Simulation summary

otherwise clean InP(110), reaction AsH2* → AsH* + H* (decomposition of an adsorbed fragment; the group's H moves to a surface P atom that is three or more bonds from its site) at two bonded surface atoms (In-AsH2 and P-H), 1.47 nm² cell by r²SCAN+rVV10 → Bader atomic charge Q(As) of the reacting atom in the transition-state structure -0.14 e, Bader atomic charge Q(H) of the reacting atom in the transition-state structure 0.00 e
clean (110) surface of AlAs, reaction H2S(g) → SH* + H* (dissociative adsorption; SH goes to the Al atom and H to the As atom) at two bonded surface atoms (bare Al and bare As), cell area 1.36 nm² by r²SCAN+rVV10 (remark: charges from the smooth valence density) → effective Bader charge at the TS geometry of the As atom taking part in the reaction -1.60 e, effective Bader charge at the TS geometry of the Al atom taking part in the reaction 2.04 e, effective Bader charge at the TS geometry of the S atom taking part in the reaction -0.51 e, effective Bader charge at the TS geometry of the H atom taking part in the reaction 0.10 e